Formula; Symmetry; System; Functional; Remark; Result
CrWSi4; C2/m; -; PBEsol; without LO-TO splitting; highest phonon wavenumber at q = 0 (without LO–TO splitting) 471 cm⁻¹
ZnHf3N; Cmcm; C substituting for N, 1 of 6 replaced; r2SCAN; doubtful; ΔE_sub 1.70 eV